Task: estimate the LDA result for a sheet of Ti2CF2 (space group P-3m1) (1 layer) (remark: doubtful: it includes the strain energy of another functional's geometry).
Answer: ΔE<sub>f</sub> -2.36 eV atom⁻¹

Q: What does r²SCAN give for HfTiGe (space group I4/mmm)?
A: The ΔE<sub>f</sub> is -0.73 eV atom⁻¹.

Q: What does r²SCAN give for Co<sub>2</sub>Ag<sub>2</sub>Cu (space group C2/m)?
A: The ΔE<sub>f</sub> is 0.30 eV atom⁻¹.

Q: What does HSE06 give for Hf3Cu4Ge2 (space group P-62m) (remark: doubtful: it includes the strain energy of another functional's geometry)?
A: The ΔE<sub>f</sub> is -0.46 eV atom⁻¹.

Q: What does r²SCAN give for TiTaCo<sub>2</sub>Al<sub>4</sub> (space group P4mm)?
A: The ΔE<sub>f</sub> is -0.30 eV atom⁻¹.

Task: estimate the PBEsol result for Na<sub>3</sub>SbO<sub>4</sub> (space group P4<sub>1</sub>22).
Answer: ΔE<sub>f</sub> -1.69 eV atom⁻¹
Experimentally, Na3SbO4 (phase not stated) has a formation enthalpy of -352 kcal/mol (298 K).

Q: What does r²SCAN give for In<sub>3</sub>Ga<sub>3</sub>P<sub>2</sub>As<sub>4</sub> (space group Pm)?
A: The ΔE<sub>f</sub> is -0.40 eV atom⁻¹.

Q: What does r2SCAN+rVV10 give for Ta<sub>3</sub>Ni<sub>2</sub> (space group I4/mmm)?
A: The ΔE<sub>f</sub> is -0.16 eV atom⁻¹.

Task: estimate the r2SCAN+SOC result for Hf<sub>4</sub>ZnAlN<sub>2</sub> (space group P-6m2) (remark: doubtful: it includes the strain energy of another functional's geometry).
Answer: ΔE<sub>f</sub> -1.11 eV atom⁻¹

Q: What does r²SCAN give for Ti<sub>3</sub>Ir<sub>3</sub>SiGe<sub>2</sub> (space group P-62m)?
A: The ΔE<sub>f</sub> is -0.89 eV atom⁻¹.

Task: estimate the r2SCAN+D3(BJ) result for MoVSe<sub>4</sub> (space group Pmma).
Answer: ΔE<sub>f</sub> -0.75 eV atom⁻¹

Q: What does optB88-vdW give for Sr2CaGa2Ge2 (space group Immm) (remark: doubtful: it includes the strain energy of another functional's geometry)?
A: The ΔE<sub>f</sub> is -0.62 eV atom⁻¹.